First-principles data

| crystal | symmetry | method | result |
|---|---|---|---|
| Sc2SrSe4 | #63 | r2SCAN+rVV10 | elastic shear modulus 35.1 GPa; modulus of elasticity 89.3 GPa; Poisson ratio (ν) 0.27; ρ_calc 4.78 g cm⁻³; K 65.0 GPa; universal anisotropy factor A_U 0.31 |
| AlMn3Ta2 | #194 | r2SCAN | average volume per atom 14.4 Å³ per atom |
| MnGeCl4 | #12 | r2SCAN+U+rVV10 | electron effective mass 0.75 mₑ |
| C4H8N2O5 | #62 | r2SCAN+rVV10 | m_e* (DOS) 4.5 mₑ; N_C (300 K) 2.4e+20 cm⁻³; energy separation to the next conduction band 0.03 eV; m_h* 11 mₑ; density of states effective mass of holes 20 mₑ; effective density of states in the valence band at 300 K 2.2e+21 cm⁻³ |
| LaGeTeO6 | #149 | HSE06 | theoretical minimum direct band gap 3.66 eV |
| RbAuSe2 | P4/mbm | r2SCAN+rVV10 shifted to the HSE06 gap | index of refraction at 589 nm for light polarized perpendicular to the c-axis 2.79; refractive index along the c axis at 589 nm 4.21 |
| Zn3AgCa | #107 | r2SCAN | V_zz at the Ca nucleus 1.35 ×10²¹ V/m²; electric field gradient asymmetry η at the calcium nucleus 0.00; absolute value of the nuclear quadrupole coupling constant of calcium 1.33 MHz; position of the highest-frequency peak in the calcium NQR spectrum 0.285 MHz; V_zz at the Ag nucleus -4.05 ×10²¹ V/m²; electric field gradient asymmetry η at the silver nucleus 0.00 |
| C7H3NO6U | #14 | r2SCAN+rVV10 shifted to the HSE06 gap | refractive index at 15° from [001] at a wavelength of 589 nm 1.64; refractive index n along [010] at λ = 589 nm 1.83; index of refraction at 589 nm along a principal axis tilted 45° from a 1.88 |
| Cs2SrTe2O6 | #166 | HSE06 | theoretical E_gap 4.84 eV |
| RuFeRbAs2 | #119 | HSE06 | theoretical E_gap 0.00 eV |
| Pt6RhFe2 | #12 | r2SCAN | plasma frequency 4.16 eV; rms band velocity at the Fermi level 3.64 ×10⁵ m/s; ρλ 12.4 ×10⁻¹⁶ Ω m²; minimum plasma energy ħω_p 3.85 eV; maximum plasma frequency 4.41 eV; electrical resistivity times electron mean free path (ρ·λ) for transport along the best axis 10.6 ×10⁻¹⁶ Ω m² |
| Zn8RuSc3 | #160 | r2SCAN | incompressibility 103 GPa |